| Crystal | Symmetry | System | Theory | Remark | Result |
|---|---|---|---|---|---|
| FeMnGe | Pmmn | (010) slab, 3.8 Å slab | PBEsol | - | computed band gap 0.00 eV |
| MgGa2Te4 | R-3m | neutral Te-on-Mg antisite, 28-atom cell, from the pure elements | PET-OMat-S+D3(BJ) (machine-learned potential) | - | formation energy 2.72 eV |
| Pd5Se8 | I-4m2 | neutral v_Pd (6-fold site), supercell of 26 atoms | N12 | - | density of states within about 0.4 eV of the Fermi level 0.527 states/eV per atom |
| RhPd3Ca2Ge2P2 | C2 | - | r2SCAN | - | mean distance from Rh to its 4 nearest neighbours 2.425 Å; mean distance from Pd to its 4 nearest neighbours 2.486 Å |
| CuAgMg4 | I422 | (100) slab, 16.2 Å slab | r2SCAN | - | work function 3.55 eV |
| SnSi6CGe6 | P1 | - | HISS | - | density of states within about 0.4 eV of the Fermi level 0.043 states/eV per atom |
| Bi2AuPd3Sb6 | R-3 | neutral Bi_Au, 48-atom supercell, elemental reference states | optB88-vdW | doubtful: it includes the strain energy of another functional's geometry | formation energy 1.41 eV |
| Heusler Co2MnSi | Fm-3m | Rh_Mn, 1 out of 8 | r2SCAN | - | lattice constant a 5.603 Å; mean distance from the doped site to its 8 nearest neighbours 2.454 Å; change in volume per atom 1.004 % |
| MoWS4 | Cmm2 | - | r2SCAN+D3(BJ) | - | lattice constant a 3.176 Å; lattice constant b 12.54 Å; lattice constant c 5.482 Å; density 6.205 g/cm³; mean distance to the nearest neighbour 2.399 Å; mean spacing of the layers 6.272 Å |
| NaH4AsO5 | P21/m | - | HSE06 | - | computed widest gap near the Fermi level 6.050 eV; computed gap between filled and empty levels 6.050 eV |
| MgRhPdZn | F-43m | Ca substituting for Mg, 1 in 8 | PET-OMAD-S (machine-learned potential) | - | substitution energy 0.75 eV |
| Bi2O2ClBr | P4mm | Cd_Bi (site 2 of 2), 1 out of 8 | AM05 | doubtful: it includes the strain energy of another functional's geometry | substitution energy 2.07 eV |
| VSiSb | P4/nmm | (100) slab, 3.5 Å slab | PBEsol | - | spin polarisation near the Fermi level 23.51 %; largest spin moment on one atom 1.459 μB |
| BiPtHf6 | Pm-3 | neutral v_Pt, 32-atom supercell, elemental reference states | r2SCAN | - | formation energy 5.58 eV |
| MnMoNbTa | F-43m | neutral Mn_Mo, supercell of 32 atoms | HSE06 | - | density of states within about 0.4 eV of the Fermi level 0.583 states/eV per atom |
| CoPdNi2 | P-6m2 | - | BEEF-vdW | - | computed band gap 0.00 eV |
| In2MnZr2S6 | C2/m | (010) surface, 16.3 Å film | HSE06 | not the ground state | computed band gap 1.20 eV |
| CoRh2Ru | R-3m | - | MACE-MPA-0 (machine-learned potential) | without LO-TO splitting | highest zone-center phonon frequency 237 cm-1 |
| HgZn7S6Se2 | P3m1 | neutral Zn vacancy (site 6 of 7), 48-atom cell, from the pure elements | r2SCAN | - | formation energy 3.87 eV |
| Nb3W13 | Amm2 | - | SG4 | - | density of states within about 0.4 eV of the Fermi level 0.424 states/eV per atom |
| Al3GaIn3N7 | R3m | neutral v_Al (site 2 of 3), 42-atom supercell, elemental reference states | r2SCAN+D4 | - | formation energy 8.41 eV |
| Au2Ti | I4/mmm | (101) slab, 15.8 Å slab | WC | - | density of states within about 0.2 eV of the Fermi level 0.857 states/eV per atom; spin polarisation near the Fermi level 19.53 %; largest spin moment on one atom 0.345 μB |
| Ga2AgPt2 | P4/mbm | - | HSE06 | - | density of states within about 0.2 eV of the Fermi level 0.170 states/eV per atom |
| ScAlGeSe | I-4m2 | - | TM | - | computed band gap 0.00 eV |
| AlGaZr4 | P4/mcc | neutral v_Ga, supercell of 24 atoms | HSE06 | - | density of states within about 0.4 eV of the Fermi level 0.805 states/eV per atom |
| Sn6CuAu5 | P-31m | - | r2SCAN+SOC | doubtful: it includes the strain energy of another functional's geometry | formation energy -0.11 eV/atom |
| Ba12Sr3PTe14 | Fmm2 | - | PBEsol | - | computed widest gap near the Fermi level 1.244 eV; computed gap between filled and empty levels 0.000 eV |
| In2MgTe4 | Ama2 | - | PBEsol | - | hole mass (harmonic mean over directions) 0.246 m_e |
| V3S2 | I4/mmm | 2D form, 1L nanosheet | r2SCAN+rVV10 | doubtful | density of states within about 0.2 eV of the Fermi level 0.556 states/eV per atom |
| BaPt3 | C2/m | neutral Pt vacancy (site 2 of 3), 36-atom cell | r2SCAN | - | mean outward shift of the defect site's first shell of neighbours -0.003 Å; largest shift of a host atom 0.126 Å |
| WCaO4 | I4_1/amd | F_O, 1 out of 24 | r2SCAN | - | substitution energy 0.92 eV |
| SnNb4C2P | P-6m2 | - | HISS | - | density of states within about 0.4 eV of the Fermi level 0.341 states/eV per atom |